First-principles data

Q: What does rev-vdW-DF2 give for (CH3)3CNH2 on the (111) surface of iridium precovered with 11.6 fluorine atoms per nm² (periodic surface cell of 1.03 square nanometres) (remark: this method missed its lab check on clean surfaces)?
A: The adsorption energy E_ads (negative = bound) is -3.42 eV and the change in adsorption energy relative to the clean surface (positive = weaker binding) is -1.84 eV.